Calculated properties

Within r2SCAN with HSE06's shift, non-crystalline aluminum hafnium yttrium oxide (Al0.5Hf0.33Y0.17O1.665) (remark: a learned potential made the glass) is found to have a computed Tauc gap of 5.68 eV and a refractive index at 633 nm of 1.895.

Within r2SCAN with HSE06's shift, non-crystalline aluminum silicon zirconium oxide (Al0.7Si0.25Zr0.05O1.65) (remark: a learned potential made the glass) is found to have a computed Tauc gap of 6.06 eV and a refractive index at 633 nm of 1.642.